First-principles data

CaZr2Pd2 (I4/mmm) by HSE06 -> elastic stiffness c33 99.03 GPa, elastic stiffness c44 26.41 GPa, Poisson's ratio from the Hill-averaged bulk and shear moduli 0.345, longitudinal sound velocity v_l (polycrystalline) 4.552 km/s, polycrystalline shear wave velocity 2.216 km/s, Debye temperature from elastic wave velocities 259.9 K
Hf2CoPtGe2 (P3m1) by HISS+SOC -> theoretical band gap 0.00 eV
SrAgZn2Ga (Imm2) by r²SCAN -> density of states within about 0.2 eV of the Fermi energy 0.426 states/eV per atom, ħω_p (directional average) 5.282 eV, directionally averaged resistivity–mean free path product 14.34 10⁻¹⁶ Ω m²
Ta2AlC MAX phase, (10-10) biaxial strain, ε = -1.2% by PBEsol (remark: without LO-TO splitting) -> highest phonon wavenumber at q = 0 (without LO–TO splitting) 700 cm^-1